Task: estimate the LDA result for F$_{4}$O$_{2}$Rb$_{2}$Te (#87) (-2.4% [001] uniaxial strain, lateral dimensions fixed).
Answer: energy relative to the unstrained structure 3.848 meV per atom and longitudinal stress in uniaxial tension (+) or compression (−) -0.853 GPa

Task: estimate the HSE06 result for PtV$_{5}$ (#65) (remark: without LO-TO splitting).
Answer: ω$_{max}$(Γ) 313 1/cm